DFT results

WTi3O8 (Immm, no. 71) (under biaxial strain of +2.4% in the (001) plane) was studied in r2SCAN, where its net magnetic moment μ equals 0.17 μB/atom.
Within mTASK, inverse spinel NiGa2O4 (Imma, no. 74) is found to have a net magnetic moment μ of 0.29 μB/atom.
Within PBEsol, HfCrAl6 (P4/mmm, no. 123) (spiral order, spins rotating in 120° steps) is found to have a net magnetic moment μ of 0.00 μB/atom.
Within r2SCAN, MnAu2Ag6 (P-1, no. 2) (ε_[100] = -2%, uniaxial) is found to have a net magnetic moment μ of 0.49 μB/atom.
BaLaFeTaO6 (I-4, no. 82) (ε_[100] = -2.4%, uniaxial) was studied in PBEsol, where its net magnetic moment μ equals 0.40 μB/atom.
CoPd2 (Immm, no. 71) (parallel spins) was studied in LDA, where its net magnetic moment μ equals 0.88 μB/atom.
Mn3Pt (Pm-3m, no. 221) (uud state) was studied in LDA, where its net magnetic moment μ equals 0.27 μB/atom.
Within r2SCAN, Hf4MnCu (P4/mmm) is found to have a net magnetic moment μ of 0.37 μB/atom.
Within BEEF-vdW, NdY2O4Cl (P4/mmm, no. 123) is found to have a net magnetic moment μ of 0.38 μB/atom.
Within PBEsol, NiTi (P31m, no. 157) is found to have a net magnetic moment μ of 0.00 μB/atom.
Within AM05+SOC, Fe3Si2 (R-3m, no. 166) (under biaxial strain of -2.25% in the (0001) plane) is found to have a net magnetic moment μ of 0.92 μB/atom.
Co5Cu4Ge2Sb (P3m1, no. 156) was studied in PBEsol, where its net magnetic moment μ equals 0.34 μB/atom.
Within WC, Co2PtNi3 (P3m1, no. 156) (-3.6% (0001) biaxial strain, out-of-plane dimension fixed) is found to have a net magnetic moment μ of 0.90 μB/atom.
CrGeF4 (C2/c, no. 15) (at 3 GPa) was studied in r2SCAN, where its net magnetic moment μ equals 0.67 μB/atom.
Nb2FeCoNi2GaAl (Pmm2, no. 25) was studied in r2SCAN, where its net magnetic moment μ equals 0.50 μB/atom.
Cr2MnFeO6 (C2/c) was studied in r2SCAN, where its net magnetic moment μ equals 0.30 μB/atom.
IrNO2F6 (Cmmm, no. 65) was studied in LDA, where its net magnetic moment μ equals 0.20 μB/atom.
Mn2CoInN (P4/mmm, no. 123) was studied in WC, where its net magnetic moment μ equals 0.65 μB/atom.
Fe2Ru2Pt4Ni5 (Cm, no. 8) was studied in r2SCAN, where its net magnetic moment μ equals 1.11 μB/atom.
Within PBE, CaMg2Co6Ni3 (R-3m) is found to have a net magnetic moment μ of 0.83 μB/atom.
CoAu2SnIn (P3m1, no. 156) was studied in OFR2, where its net magnetic moment μ equals 0.22 μB/atom.
Within HSE06, ScVTa2O8 (P2) (+3% biaxial strain in the (001) plane, other dimensions held) is found to have a net magnetic moment μ of 0.17 μB/atom.
Within PBEsol, ScTiCoZn (P4mm, no. 99) (same cell size and shape as ScZrCoZn) is found to have a net magnetic moment μ of 0.05 μB/atom.
C12H10CuN12 (P-1) (+1.5% biaxial strain in the (001) plane) was studied in rVV10, where its net magnetic moment μ equals 0.03 μB/atom.